When tetragonal Ga2In2BAs5 (space group I-4m2) (+1.5% uniaxial strain along [110]) is calculated with DFT-r2SCAN, the strain energy per atom is 1.230 meV atom⁻¹ and the uniaxial stress σ (positive in tension) is 1.158 GPa.
We ran DFT-PBEsol on trigonal ZnCdSSe (space group P3m1) (-2.4% biaxial strain in the (0001) plane) and found that its strain energy per atom is 9.539 meV atom⁻¹ and its mean biaxial stress (tension positive) is -2.762 GPa.
We ran DFT-HSE06 on orthorhombic Si4C3Ge (space group Pmm2) (-1% biaxial strain in the (001) plane) (remark: doubtful) and found that its strain energy per atom is 2.563 meV atom⁻¹.
We ran PET-OMat-S (machine-learned potential) on rock-salt ZnO (space group Fm-3m) (-1% uniaxial strain along [111]) and found that its strain energy per atom is 0.670 meV atom⁻¹ and its uniaxial stress σ (positive in tension) is -2.052 GPa.
When rhombohedral As2SSe2 (space group R-3m) (+3% biaxial strain in the (0001) plane) is calculated with rVV10, the strain energy per atom is 13.76 meV atom⁻¹ and the mean biaxial stress (tension positive) is 3.040 GPa.
We ran GFN1-xTB (tight binding) on tetragonal Al4PAs2Sb (space group P-42m) (-1.2% uniaxial strain along [110]) and found that its strain energy per atom is 0.593 meV atom⁻¹ and its uniaxial stress σ (positive in tension) is -0.756 GPa.
We ran PET-OMat-S (machine-learned potential) on tetragonal Ru2SrGeAs (space group I4mm) (+3% biaxial strain in the (001) plane, other dimensions held) and found that its strain energy per atom is 26.87 meV atom⁻¹ and its mean biaxial stress (tension positive) is 6.944 GPa.
We ran DFT-PBEsol on rhombohedral ZnCd3SeTe3 (space group R3m) (-2.25% biaxial strain in the (10-10) plane, other dimensions held) and found that its strain energy per atom is 10.79 meV atom⁻¹ and its mean biaxial stress (tension positive) is -2.597 GPa.
We ran DFT-r2SCAN on trigonal ordered HgSe0.5Te0.5 (space group P3m1) (+1.5% uniaxial strain along [1-100]) and found that its strain energy per atom is 0.704 meV atom⁻¹ and its uniaxial stress σ (positive in tension) is 0.511 GPa.
When tetragonal Ni4Sr3BaSi4 (space group I4mm) (+2.25% biaxial strain in the (100) plane) is calculated with PET-OMAD-S (machine-learned potential), the strain energy per atom is 12.66 meV atom⁻¹ and the mean biaxial stress (tension positive) is 0.505 GPa.
We ran rev-vdW-DF2 on 2H-MoTe2 (space group P63/mmc) (+2% uniaxial strain along [11-20]) and found that its strain energy per atom is 3.307 meV atom⁻¹ and its uniaxial stress σ (positive in tension) is 2.058 GPa.
When orthorhombic Si2N2O (space group Cmc21) (-0.8% biaxial strain in the (100) plane) is calculated with OFR2, the strain energy per atom is 1.414 meV atom⁻¹ and the mean biaxial stress (tension positive) is -2.019 GPa.
When rhombohedral KCsBrI (space group R3m) (+2% uniaxial strain along [0001], other dimensions held) is calculated with MS2, the strain energy per atom is 0.884 meV atom⁻¹ and the uniaxial stress σ (positive in tension) is 0.349 GPa.
When tetragonal PtBa3O4 (space group I4/mmm) (+0.5% biaxial strain in the (001) plane) is calculated with PET-OMat-S+D3(BJ) (machine-learned potential), the strain energy per atom is 0.841 meV atom⁻¹ and the mean biaxial stress (tension positive) is 1.446 GPa.
When hexagonal BaBr2 (space group P-62m) (+3% uniaxial strain along [1-100]) is calculated with DFT (LDA), the strain energy per atom is 3.077 meV atom⁻¹ and the uniaxial stress σ (positive in tension) is 1.058 GPa.
We ran DFT-r2SCAN on orthorhombic Cu2LiKBr4 (space group I222) (+1% uniaxial strain along [010], other dimensions held) and found that its strain energy per atom is 0.157 meV atom⁻¹ and its uniaxial stress σ (positive in tension) is 0.178 GPa.